* orthorhombic ordered Hf₀.₅Zr₁.₅N (Amm2, orthorhombic), (010) surface, 3.8 Å film: MACE-MPA-0 (machine-learned potential) surface energy per unit area 1.87 J/m2
* Ta3Nb2W5 (P2/m), (110) surface, 7.1 Å film: r2SCAN+SOC (remark: doubtful: it includes the strain energy of another functional's geometry) surface energy per unit area 3.42 J/m2
* hexagonal AlGaBa (P-6m2, hexagonal), (11-20) surface, 4.4 Å film: PBEsol+D3(BJ) (remark: doubtful: it includes the strain energy of another functional's geometry) surface energy per unit area 0.97 J/m2
* K2NiF6 (Fm-3m), (110) surface, 11.4 Å film: DFT-PBEsol surface energy per unit area 0.19 J/m2
* tetragonal InLa₃Mg₂ (P4/mmm, tetragonal), (101) surface, 14.8 Å film: DFT-r2SCAN surface energy per unit area 0.89 J/m2
* cubic GaInLaCa (F-43m, cubic), (110) surface, 5.3 Å film: DFT-HSE06 (remark: doubtful: it includes the strain energy of another functional's geometry) surface energy per unit area 0.75 J/m2
* TlI3 (Pnma), (001) surface, 19.1 Å film: DFT-HSE06 surface energy per unit area 0.03 J/m2
* rhombohedral ordered Mg₀.₄Zn₀.₆S₀.₆Te₀.₄ (R3m, rhombohedral), (11-20) surface, 6.1 Å film: MS1 (remark: doubtful: it includes the strain energy of another functional's geometry) surface energy per unit area 0.39 J/m2
* orthorhombic CuZrHfSi₄ (Cmcm, orthorhombic), (001) surface, 9.1 Å film: MACE-MPA-0 (machine-learned potential) surface energy per unit area 1.84 J/m2
* tetragonal MnYSiN (P4/nmm, tetragonal), (100) surface, 5.4 Å film: DFT-PBEsol surface energy per unit area 2.08 J/m2
* cubic PdNa₂H₆ (Fm-3m, cubic), (111) surface, 16.7 Å film: PET-OMat-S (machine-learned potential) surface energy per unit area 0.14 J/m2
* tetragonal Mn₄WNb₅ (P4/mmm, tetragonal), (110) surface, 6.5 Å film: r2SCAN+rVV10 (remark: doubtful: it includes the strain energy of another functional's geometry) surface energy per unit area 2.55 J/m2
* tetragonal Fr₅HF₄ (I4/m, tetragonal), (001) surface, 9.2 Å film: DFT-PBEsol surface energy per unit area 0.11 J/m2
* tetragonal stannous sulfide (I4/m, tetragonal), (100) surface, 5.5 Å film: DFT-r2SCAN surface energy per unit area 0.08 J/m2
* tetragonal Cr₈Mo (I4/mmm, tetragonal), (101) surface, 10.8 Å film: DFT-r2SCAN surface energy per unit area 3.65 J/m2
* orthorhombic NiLaGe₂ (Cmcm, orthorhombic), (001) surface, 8.4 Å film: DFT (LDA) (remark: doubtful: it includes the strain energy of another functional's geometry) surface energy per unit area 1.37 J/m2
* rhombohedral Sn₄AuPd₂ (R-3m, rhombohedral), (10-11) surface, 3.7 Å film: DFT-HSE06 (remark: doubtful: it includes the strain energy of another functional's geometry) surface energy per unit area 0.66 J/m2
* trigonal Pb₂CaTe₃ (P-3m1, trigonal), (10-10) surface, 11.8 Å film: DFT-HSE06 surface energy per unit area 0.44 J/m2
* triclinic CuLi₅O₄ (P-1, triclinic), (100) surface, 9.9 Å film: DFT-PBEsol surface energy per unit area 0.60 J/m2
* monoclinic Bi₂Te₂Se (P2₁/m, monoclinic), (001) surface, 11.9 Å film: HISS (remark: doubtful: it includes the strain energy of another functional's geometry) surface energy per unit area 0.32 J/m2
* hexagonal RuSrGe₃ (P6₃/mmc, hexagonal), (10-10) surface, 10.6 Å film: MACE-MPA-0 (machine-learned potential) surface energy per unit area 0.72 J/m2
* CaPd2GaGe (P4/nmm), (100) surface, 8.3 Å film: r2SCAN+rVV10+SOC (remark: doubtful: it includes the strain energy of another functional's geometry) surface energy per unit area 1.27 J/m2
* hexagonal Sn₂Sc₆Si (P-62m, hexagonal), (10-10) surface, 6.6 Å film: DFT (LDA) (remark: doubtful: it includes the strain energy of another functional's geometry) surface energy per unit area 1.50 J/m2
* tetragonal MgFr₂F₄ (I4/mmm, tetragonal), (100) surface, 6.3 Å film: r2SCAN+SOC (remark: doubtful: it includes the strain energy of another functional's geometry) surface energy per unit area 0.39 J/m2